Computed values

r2SCAN+rVV10 run on OH-terminated amorphous SiO2 (4.1 OH nm⁻²), band of the Si-O stretch of OH bonded to Si (mixed with the motion of the slab's own bonds; the lower in wavenumber of 2 such; 2 modes per cell) at the reacting site before the step O-H* + O-HfBr3* → (O)2HfBr2* + HBr (earlier: HfBr4 binds at O-H and loses Br as HBr), 1.5 nm² cell (remark: one small patch, and a learned potential made the glass) finished: d_avg of the bonds involved in the stretching mode = 1.610 Å, longitudinal Cartesian force constant between the bonded atoms = 29.6 eV/Å²
rev-vdW-DF2 run on amorphous Si3N4 with 4.3 NH2 and 4.3 NH per nm², band of the N-H stretch of weakly hydrogen-bonded NH bonded to Hf and two Si (one mode per cell) at the reacting site after the step N-H* + Hf(NMe2)4 → N-Hf(NMe2)3* + HNMe2, 1.2 nm² cell (remark: one small patch, and a learned potential made the glass; the product may have lower forms) finished: d_avg of the bonds involved in the stretching mode = 1.039 Å
r2SCAN+rVV10 run on OH-terminated amorphous InGaZnO4 (6.9 OH nm⁻²), band of the Ga-O stretch of OH bonded to Ga (the lower in wavenumber of 2 such; one mode per cell) at the reacting site before the step O-H* + TiCl4 → O-TiCl3* + HCl, 1.2 nm² cell (remark: one small patch, and a learned potential made the glass) finished: d_avg of the bonds involved in the stretching mode = 1.824 Å, longitudinal Cartesian force constant between the bonded atoms = 16.5 eV/Å²
rev-vdW-DF2 run on Si(110) covered with hydrogen except at the reacting site, band of the Si-H stretch of SiH bonded to three Si (one mode per cell) beside the reacting site before the step SnH4(g) → SnH3* + H* (at two bonded surface atoms (bare Si and bare Si)), 1.3 nm² cell finished: d_avg of the bonds involved in the stretching mode = 1.509 Å